Computed values

Calculations on an O atom (bonded to 2 In and 2 Zn; 3.38 Å from the defect) at interstitial H (charge -1; as a hydroxyl; nearest metals Zn at 2.5 Å, Zn at 2.7 Å, In at 2.8 Å, In at 2.8 Å and In at 2.9 Å) in indium zinc oxide (amorphous, 5 In per 1 Zn) with HSE06 on r²SCAN geometries (remark: such values missed their lab check; a learned potential made the glass; it may ionize in a larger cell; metals trap two of the electrons, and in HSE06 such forms are almost never as stable as charge +1) yield a ¹⁷O C_Q of -2.92 MHz.
With DLPNO-CCSD(T)/CBS//B3LYP-D4 plus ωB97M-V/SMD solvation, we obtain for Si-Si bond cleavage in Si(SiH₃)(OH)₂-SiH₃ (a cluster model of silicon) by HF₂⁻ in aqueous solution (etchant at 1 mol/L, no additional explicit waters, associative path) (remark: this method missed its lab check; the change with temperature is unreliable; with so few waters the barrier may be far off) a log10 k (Eyring, per bond, k in s⁻¹, 80 °C, 1 M etchant) of 7.3.